Computed values

At the HSE06-D3(BJ)//r²SCAN+rVV10 level, the reaction C2H4(g) → C2H4* (addition to dangling bonds; one C atom bonds to each site) at two neighbouring top atoms (bare C and bare C) on otherwise H-passivated 4H-SiC(000-1) (0.98 nm² simulation cell) (remark: r2SCAN+rVV10 missed its lab check on barriers; a spin crossing wasn't calculated; a structure isn't fully relaxed; its electronic state is in doubt) shows a surface reaction barrier from the adsorbed reactant, E_act of 0.02 eV and a maximum uphill energy along the reaction pathway, from any state to any later one of 0.02 eV. At the DFT (PBEsol) level, pseudomorphic Pd on bare TiC(100) (remark: the same calculation in r2SCAN+rVV10 missed its lab check on wetting) shows a per-atom energy of deposited monolayer 1 relative to the unstrained bulk metal (negative if the film wets the substrate) of 0.15 eV, an energy cost per atom of growing monolayer 2 from strain-free bulk metal of 0.05 eV, an energy cost per atom of growing monolayer 3 from strain-free bulk metal of 0.02 eV, a Δγ for the first monolayer, bulk-metal reference of 0.26 J m⁻² and a monolayer binding energy per adatom, relative to atoms in vacuum, for the first ML (> 0 if bound) of 4.29 eV. At the DFT (PBEsol) level, interstitial C in hcp Co in P63/mmc (in the lowest form on its migration path) (remark: the same calculation in RPBE missed its lab check) shows a V_rel of 6.0 Å³. At the RPBE//rev-vdW-DF2 level, Ta(CH3O)3(NH2)* → Ta(CH3O)3* + NH2* on the N-terminated ε-TaN(10-11) surface (remark: this method puts whole depositions too far uphill) shows an energy of reaction with all species adsorbed separately of -0.29 eV. At the transition-state theory with Eckart tunneling on ωB97M-V//ωB97X-D3(BJ) level, the gas-phase oxidative-addition pathway from Ni(PF3)3 + NH3 to NiH(NH2)(PF3)3 (remark: this method missed its lab check on rates; needs a change of spin, so may be far slower; may be far slower at low pressure; a path in another spin may be far faster) shows a log10(k∞/cm³ molecule⁻¹ s⁻¹) at 100 °C on the triplet surface of -50.2, a log10(k∞/cm³ molecule⁻¹ s⁻¹) at 200 °C on the triplet surface of -42.3, a log10(k∞/cm³ molecule⁻¹ s⁻¹) at 300 °C on the triplet surface of -37.1 and a log10(k∞/cm³ molecule⁻¹ s⁻¹) at 400 °C on the triplet surface of -33.4. According to rev-vdW-DF2, the reaction SiCl3F* → SiCl2F* + Cl* on Ni-terminated δ-Ni2Si(100) (axes b < a < c) (remark: not checked against measurements) has an energy of reaction with all species adsorbed separately of -1.07 eV. According to r2SCAN meta-GGA, a Ge atom occupying a B lattice site in cubic BAs (in the q = +1 charge state) has a shortest Ge–As distance around Ge (×4) of 2.32 angstrom and a force constant k of the Ge–As stretch (4 nearest As atoms) of 12.2 eV/Å². According to rev-vdW-DF2, the reaction AlH(N(CH3)2)* → AlH* + N(CH3)2* on Mo(110) (remark: this method puts whole depositions too far uphill; a bond is so stretched that an adsorbate may be little more than its pieces) has an energy of reaction with all species adsorbed separately of -0.01 eV.